Calculated properties

[r2SCAN on HSE06 geometries] monoclinic gallium oxide, defect pair of a substitutional Sn impurity at the Ga site and a substitutional Li impurity at the Ga site, charge 0, spin 1/2, on the Ga site with 6 O at a mean 2.00 Å and the Ga site with 6 O at a mean 2.00 Å, about C1 symmetry, nucleus: Li with 6 O at 1.97 to 2.16 Å, part of the defect, 2.15 Å from the atom with the most spin: ⁷Li isotropic hyperfine coupling constant = -1.72 MHz, dipolar HFCC A_dip of ⁷Li (A∥ = A_iso + 2A_dip) = 2.09 MHz, e²qQ/h for ⁷Li = -0.12 MHz, Voronoi spin population of the atom = -0.002 electrons